First-principles data

At the HISS level, a threefold-coordinated Si atom with one dangling bond and three O neighbours, near the interface between SiO2 and Si(110) (4.3 Å into the amorphous SiO2 from interface 2, total charge 0, reaction: Si• + NH3 → Si-NH2 + H) (remark: one path at one site in one model; the bonds that change differ from those named; an end point may not be fully relaxed; not checked against measurements) shows an energy of the transition state with respect to the neutral dangling bond plus free NH3 of 0.42 eV and a formation energy of the final state from the neutral dangling bond and gas-phase NH3 of -0.11 eV.
According to HISS, a C3≡Si• dangling bond near the Al2O3/4H-SiC(0001) interface (0.8 Å into the 4H-SiC from interface 1, the Si face, (0001), of 4H-SiC against Al2O3, total charge 0, reaction: Si• + NH3 → Si-NH2 + H) (remark: one path at one site in one model; an end point may not be fully relaxed; more than one step, with one saddle converged; not checked against measurements) has an energy of the transition state with respect to the neutral dangling bond plus free NH3 of 1.20 eV.